{"compound": "a-HfO2/a-InGa3Zn2O8 stack", "system": "Hf atom (bonded to 6 O at 2.04 to 2.22 Å; 5.2 Å from the defect's centre; at the interface) at an O vacancy with added N (charge +4; spin moment 1 μB; at the interface) in a stack", "method": "PBEsol ΔSCF on HSE06 geometries", "remark": "atoms' shifts narrowly missed their lab check; one small model of the interface; includes a wider rearrangement of the stack; atoms move off their sites; the frozen core made Hf's shifts 21% too large in test molecules", "Hf 4f initial-state shift with respect to the average binding energy in the interior of the amorphous HfO2 without the defect [eV]": 0.38, "Hf 4f binding energy shift arising from final-state effects, relative to the average line inside the amorphous HfO2 in the absence of the defect [eV]": -0.01}